r2SCAN predicts that cubic La3Tm (Pm-3m) (remark: 4f moments left out) has a magnetic moment of 0.0 μB per atom.

r2SCAN predicts that rhombohedral Dy6ReO12 (R-3) (remark: 4f moments left out; the magnetic order is undecided) has a largest atomic moment of 0.46 μB, a magnetisation of 0.05 T and a lead of parallel spins over the best other order of 0.0 meV per magnetic atom.

Boltzmann equation in PET-MAD, on a structure that the potential relaxed and DFT didn't gives orthorhombic K4LiAlO4 (Pbca) (temperature: 300) a share of the lattice thermal conductivity that is tunnelling between modes at 300 K by the Boltzmann equation in a learned potential of 63.00 %, a share of the heat-carrying phonons' scattering that is by four-phonon collisions at 300 K by the Boltzmann equation in a learned potential of 13.0 %, a free path beyond which half of the heat is carried at 300 K by the Boltzmann equation in a learned potential of 6.4 nm, a lattice thermal conductivity along a at 300 K by the Boltzmann equation in a learned potential of 0.75 W/(m K), a lattice thermal conductivity along b at 300 K by the Boltzmann equation in a learned potential of 0.81 W/(m K) and a lattice thermal conductivity along c at 300 K by the Boltzmann equation in a learned potential of 0.99 W/(m K).

r2SCAN gives the (001) surface of Sc5Ta2B12 (C2/m) a surface energy of 1.2 J/m².

G0W0 with spin-orbit coupling gives defect chalcopyrite HgIn2Te4 a calculated band gap of 1.2 eV. Measurements on it find a band gap of 0.86 eV (defect chalcopyrite (uncertain), 298 K).

r2SCAN gives orthorhombic Na3OI (Pnma) a calculated band gap of 2.1 eV.

AMSET without the carriers' screening of phonons (r2SCAN's bands fitted to HSE06's, with spin-orbit coupling) gives monoclinic ZnAs (P21/c) (temperature: 300, bands: hse06, carriers: electrons, doping: 19) a mobility of electrons at 300 K by AMSET of 1574 cm²/(V s), a mobility of electrons at 300 K by AMSET along the second-best axis of 1510 cm²/(V s), a share of polar phonons in the pure crystal's scattering of electrons at 300 K of 98 %, a rate at which polar phonons scatter electrons in the pure crystal at 300 K of 11.4 per ps, a mobility with 10¹⁹ electrons per cm³ at 300 K by AMSET of 763 cm²/(V s) and a conductivity with 10¹⁹ electrons per cm³ at 300 K by AMSET of 1222 S/cm.

r2SCAN gives monoclinic NdAg3As (P21/m) (no spin) a density of 8.54 g/cm³ and a states at Fermi level of 0.299 per eV per atom.